Simulation summary

- TaSnSe2 [P-6m2], (11-20) surface, 8.5 Å film: PBEsol specific surface energy 0.97 J/m^2
- MgAg$_{2}$Cu intermetallic [Fm$\bar{3}$m], (110) face, 8.9 Å film: MACE-MPA-0 (machine-learned potential) specific surface energy 0.83 J/m^2
- Y3IrPd2Al3 [P-62m], (10-10) surface, 18.1 Å film: LDA (remark: doubtful: it includes the strain energy of another functional's geometry) specific surface energy 1.65 J/m^2
- NiAuSn$_{3}$ intermetallic [P2$_{1}$/c], (110) face, 9.2 Å film: HISS (remark: doubtful: it includes the strain energy of another functional's geometry) specific surface energy 0.48 J/m^2